Calculations on NiPd5InSn (space group Amm2) with DFT-r2SCAN yield a density of 11.00 g/cm³, a mean distance to the nearest neighbour of 2.755 Å, a lattice constant a of 4.521 Å, a lattice constant b of 5.648 Å, a lattice constant c of 9.750 Å and a mean distance from Ni to its 12 nearest neighbours of 2.793 Å.

With DFT-r2SCAN, we obtain for Pd₂As₃N (space group P2₁, #4) a density of 7.713 g/cm³, a mean distance to the nearest neighbour of 2.177 Å, a lattice constant a of 5.758 Å, a lattice constant b of 5.791 Å, a lattice constant c of 5.833 Å and a β of the conventional cell of 91.39 °.

Calculations on Hf₃TaS₂Te₆ (space group P2/m, #10) with r²SCAN+D3(BJ) yield a density of 7.650 g/cm³, a mean distance to the nearest neighbour of 2.698 Å, a lattice constant a of 9.341 Å, a lattice constant b of 3.786 Å, a lattice constant c of 9.491 Å and a β of the conventional cell of 90.88 °.

Calculations on Rh2Ag3AuZn6 (space group I4mm) with DFT-r2SCAN yield a density of 10.46 g/cm³, a mean distance to the nearest neighbour of 2.649 Å, a lattice constant a of 4.228 Å, a lattice constant c of 19.87 Å, a mean distance from Au to its 14 nearest neighbours of 2.905 Å and a mean distance from Ag to its 14 nearest neighbours of 2.906 Å.